Calculated properties

* a-InGaO (In:Ga = 1:2), O atom (of those within 4 Å) whose 1s level changes most at an O vacancy holding two H (charge 0): HSE06 on r2SCAN geometries (remark: such values missed their lab check; a learned potential made the glass; some sites include a lasting rearrangement of the glass) size of the quadrupole coupling C_Q of ¹⁷O (mean over 8 sites) 4.43 MHz, size of the quadrupole coupling C_Q of ¹⁷O (lowest of 8 sites) 2.51 MHz, size of the quadrupole coupling C_Q of ¹⁷O (highest of 8 sites) 6.09 MHz, scatter (1σ) of the size of the quadrupole coupling C_Q of ¹⁷O (over 8 sites) 1.26 MHz